Computed values

| crystal | symmetry | system | functional | work function [eV] |
|---|---|---|---|---|
| tetragonal LaIr2Si2 (105) surface | I4/mmm | - | DFT-PBEsol | 3.6 |
| hexagonal ScPd3 (20-21) surface | P63/mmc | - | DFT-r2SCAN | 4.3 |
| orthorhombic Y3Ni2Si3 (010) surface | Cmcm | nonmagnetic calculation | DFT-r2SCAN | 2.8 |
| Li3Rh3Pd2In2 | R-3m | (10-11) surface | DFT-r2SCAN | 3.7 |
| orthorhombic Hf3GeSi5 (021) surface | Cmcm | - | DFT-PBEsol | 4.8 |
| tetragonal ordered MnNi2In0.5Ga0.5 (112) surface | P4/mmm | - | DFT-r2SCAN | 4.6 |
| cubic TiNiZn2 (110) surface | Fm-3m | nonmagnetic calculation | DFT-r2SCAN | 4.5 |
| orthorhombic Mn5GeSi2 (111) surface | Cmcm | - | DFT-r2SCAN | 4.1 |
| monoclinic Cr2P (dichromium phosphide) | P21/m | (010) facet | DFT-r2SCAN | 4.5 |
| orthorhombic La2Ni2Ga (211) surface | Immm | nonmagnetic calculation | DFT-r2SCAN | 3.0 |
| monoclinic LaSbSe4 (114) surface | P21/m | - | r²SCAN+D4 | 4.5 |
| triclinic Ti5N4 (210) surface | P-1 | - | DFT-r2SCAN | 3.0 |
| monoclinic Ni3Pd4 (001) surface | C2/m | - | DFT-r2SCAN | 4.7 |
| hexagonal Ti3AlB3Sb (0001) surface | P-6m2 | - | DFT-r2SCAN | 4.5 |
| hexagonal Zr5Sb3O (10-12) surface | P63/mcm | - | DFT-r2SCAN | 3.6 |
| orthorhombic TaW2B3 (111) surface | Cmcm | - | DFT-r2SCAN | 4.6 |
| hexagonal PtTe (10-11) surface | P63/mmc | - | DFT-r2SCAN | 4.7 |
| orthorhombic Sc2Hf3B2C4 (151) surface | Cmcm | - | DFT-r2SCAN | 3.4 |
| orthorhombic NiCu2Au5 (201) surface | Pbam | nonmagnetic calculation | DFT-r2SCAN | 5.1 |
| Ba16Ga6O | C2 | (301) surface | DFT-r2SCAN | 2.3 |
| rhombohedral Ti2MnCo3 (21-31) surface | R-3m | - | DFT-r2SCAN | 3.9 |
| hexagonal Hf2NbC3 (10-10) surface | P63mc | - | DFT-r2SCAN | 3.4 |
| tetragonal MnCr2O6 (001) surface | P42/mnm | - | DFT-r2SCAN | 7.2 |
| rhombohedral Ti4CoBe3 (11-20) surface | R-3m | - | DFT-r2SCAN | 4.1 |